DFT results

Compound & Symmetry & Case & Theory & Remark & Result \\
\hline
tetragonal hafnium(II) hydride & - & - & HSE06+SOC & - & intrinsic S$_{aa}$(300 K) -5 μV K⁻¹; intrinsic S$_{aa}$(600 K) -10 μV K⁻¹; intrinsic S$_{aa}$(900 K) -16 μV K⁻¹; intrinsic Seebeck coefficient along the c axis at 300 K -5 μV K⁻¹; intrinsic Seebeck coefficient along the c axis at 600 K -11 μV K⁻¹; intrinsic Seebeck coefficient along the c axis at 900 K -18 μV K⁻¹ \\
Y$_4$Si$_2$O$_7$S$_3$ & I4$_1$/amd & positive charge carriers (holes) & r2SCAN+SOC & The holes are so heavy that they may hop rather than move in bands, which the calculation assumes & thermopower at 900 K for a doping level of 1e+18 cm⁻³ 781 μV K⁻¹; thermopower at 900 K for a doping level of 1e+19 cm⁻³ 582 μV K⁻¹; thermopower at 900 K for a doping level of 1e+20 cm⁻³ 384 μV K⁻¹; thermopower at 900 K for a doping level of 1e+21 cm⁻³ 189 μV K⁻¹ \\
Li$_2$Cu$_2$TeO$_6$ & C2/m & - & r2SCAN and HSE06 & - & wavenumber of the most intense infrared band 440 1/cm; IR intensity of the most intense mode 1667 km/mol; total IR intensity 6024 km/mol; max. polar LO freq. 731 1/cm \\
BeZnSn$_2$As$_4$ & I$\bar{4}$ & - & r²SCAN & - & ω$_{max}$ 503 1/cm; highest Γ-point LO phonon wavenumber 503 1/cm; mean phonon frequency 196 1/cm; Debye temperature from the first moment of the phonon density of states 376 K; largest gap in the phonon spectrum 204 1/cm; zero-point vibrational energy 36.4 meV/atom \\
iron digermanide & I4/mcm & temp. 600 K & r²SCAN & metallic, and in good metals electrons carry most of the heat; by PBEsol, their part is 16 W/(m K) at 300 K; the lattice part leaves out scattering by electrons, so may be too high & phonon thermal conductivity along the a axis 3.8 W m⁻¹ K⁻¹; phonon thermal conductivity along b 3.8 W m⁻¹ K⁻¹; lattice part of the thermal conductivity along c 4.3 W m⁻¹ K⁻¹ \\
Y3Ga5SnO14 & P321 & - & r²SCAN & - & powder SHG coefficient 1.62 pm/V; maximum SHG coefficient d for parallel pump and harmonic polarizations 2.34 pm/V; Miller δ 0.079 pm/V \\
disodium dimolybdate & Cmce & - & r²SCAN & - & ω$_{max}$ 979 1/cm; highest Γ-point LO phonon wavenumber 978 1/cm; mean phonon frequency 362 1/cm; Debye temperature from the first moment of the phonon density of states 694 K; largest gap in the phonon spectrum 37 1/cm; zero-point vibrational energy 67.3 meV/atom \\
Nd$_3$Si$_2$O$_8$Cl & C2/c & - & r²SCAN & without LO-TO splitting & highest Γ-point phonon frequency 1030 1/cm \\